(110)-oriented Mg4ZrZn5 surface in P4/mmm, 6.8 Å thick by DFT-r2SCAN → workfunction 4.0 eV
(110)-oriented V4W3Cr surface in P4/mmm, 4.3 Å thick by DFT-HSE06 → workfunction 4.8 eV
Mg6MnGa2, (10-10) slab, film thickness ~14 Å, plane indexed on the ordered lattice, Al replacing the outermost Ga atoms by DFT (LDA) → workfunction 4.1 eV
NbMoS4, Al substituting for Mo in a sheet, under +4% of biaxial strain in its plane, 25% Al by r2SCAN+rVV10 → workfunction 6.2 eV
Co5CuAl6 in Cmmm, (010) surface, 18.2 Å film by DFT (LDA) → workfunction 4.8 eV
(110)-oriented Mg3Au2In surface in Pmc21, 7.9 Å thick by TM → workfunction 3.9 eV
(100)-oriented Ti2WCu4Al surface in P21/m, 11.6 Å thick by DFT-PBEsol → workfunction 3.4 eV
(11-20)-oriented AgCuF6 surface in R-3, 10.5 Å thick by DFT-PBEsol → workfunction 8.8 eV
(101)-oriented Ta5Cu4Ge4 surface in I4/m, 10.3 Å thick by DFT-HSE06 → workfunction 4.2 eV
(010)-oriented Y2ScAu surface in Imm2, 10.2 Å thick by DFT-PBEsol → workfunction 3.5 eV
(100)-oriented CaZn2AlSi surface in Imm2, 12.0 Å thick by DFT-r2SCAN → workfunction 4.0 eV
InSbSe2 in R-3m, (11-20) surface, 10.4 Å film by DFT-r2SCAN → workfunction 4.1 eV
(10-10)-oriented WMoC surface in P-3m1, 5.3 Å thick by DFT (LDA) → workfunction 3.6 eV
(100)-oriented Sn2HgBi2 surface in P4/mbm, 12.9 Å thick by DFT-HSE06 (remark: doubtful) → workfunction 4.0 eV
(010)-oriented Ru3Pt2Ag surface in Cm, 5.4 Å thick by DFT-r2SCAN → workfunction 4.9 eV
(100)-oriented Ga5Al7 surface in C2/m, 6.6 Å thick by vdW-DF-cx → workfunction 4.2 eV
La6IrCo in R-3, (10-10) surface, 5.9 Å film by DFT-HSE06 → workfunction 2.6 eV
(101)-oriented Ca2Ag surface in I4/mcm, 12.2 Å thick by DFT-HSE06 → workfunction 2.9 eV
(100)-oriented Pd2AuGa2 surface in P4/mbm, 7.1 Å thick by DFT-PBEsol → workfunction 4.7 eV
(100)-oriented MgHf4N5 surface in I4/m, 10.6 Å thick by DFT-HSE06 → workfunction 2.4 eV
PtNiAl2, (110) slab, thickness ~8 Å, Fe replacing the outermost Al atoms by DFT-r2SCAN → workfunction 4.7 eV
(001)-oriented Pt2GaSi surface in P21/m, 6.2 Å thick by DFT-HSE06 → workfunction 3.8 eV
(101)-oriented ZrNb4Mn5 surface in P4/mmm, 9.0 Å thick by HSE12s (remark: doubtful: the cells may be in different spin or electronic states, so their differences needn't come from the stated change) → workfunction 3.6 eV
Sr2Ti2As2OF2 in I4/mmm, (100) surface, 4.0 Å film by DFT-PBEsol → workfunction 3.3 eV
(10-10)-oriented MgYSc2Zn4 surface in R-3m, 6.8 Å thick by DFT-PBEsol → workfunction 3.5 eV
(001)-oriented InNiO3 surface in Pnma, 7.6 Å thick by DFT-r2SCAN → workfunction 6.1 eV
(110)-oriented MgTiIrAl surface in F-43m, 17.5 Å thick by WC → workfunction 4.1 eV
(010)-oriented La2Mn2CGe2 surface in C2/m, 4.1 Å thick by HISS (remark: doubtful) → workfunction 3.0 eV
(11-20)-oriented V6Mo surface in R-3, 11.1 Å thick by vdW-DF-cx → workfunction 4.2 eV
YGaI in P-3m1, two-dimensional structure, 2-layer by rSCAN → workfunction 4.2 eV
LaRuNiGa2 in P4/nmm, (100) surface, 8.7 Å film by DFT-r2SCAN → workfunction 3.8 eV
HfTaGe in P4/nmm, (001) surface, 7.4 Å film by MGGAC → workfunction 3.0 eV